Simulation summary

compound  case  theory  remark  ∫(ρ↑ − ρ↓) dV over the atom's Voronoi cell [electrons]
c-elemental silicon  Zn_{Si} defect, charge 0, spin 1, about C3v symmetry, nucleus: Si with 4 Si at 2.36 to 2.37 Å, 5.94 Å from the atom with the most spin, mean of 6 alike  PBEsol on HSE06 geometries  the ground state is unsure; sensitive to the k-mesh  0.029